Simulation summary

With r2SCAN, we obtain for the Bi_{Se} defect (site 3 of 4) in trigonal MgCd₅Se₄Te₂ [#156] (site fraction 1/12) (remark: doubtful: the moment doesn't fit the electron count, so bands are partly filled on this k-mesh) a total magnetization of the cell of 0.747 μB and a highest spin moment of any atom of 0.247 μB. With TASK, we obtain for a vanadium dopant on an Al site in Rh2O3(II)-type Al₂O₃ (6.25% V-doped) a total magnetization of the cell of 1.995 μB and a highest spin moment of any atom of 1.956 μB. With HSE06, we obtain for the Ga_{As}⁰ defect (site 2 of 4) in monoclinic InGa₅P₂As₄ [#8] (periodic cell with 36 atoms) (remark: doubtful) a total magnetization of the cell of 0.000 μB. With HSE06+D3(BJ), we obtain for the Ru_{Tc} defect in alpha-TcCl₃ (site fraction 1/6) a total magnetization of the cell of 1 μB.